First-principles data

1. a Σ5(310) grain boundary in W with H in hole 1: PET-MAD (a learned potential) average segregation energy per defect -1.05 eV, interfacial energy of the grain boundary 1.09 J/m2, excess volume Vex 0.393 Å
2. Σ19(116) grain boundary in Cu, second form, with C in hole 1 and C for its roomy atom: PET-MAD (a learned potential) average segregation energy per defect 0.282 eV, interfacial energy of the grain boundary 1.05 J/m2, excess volume Vex 0.663 Å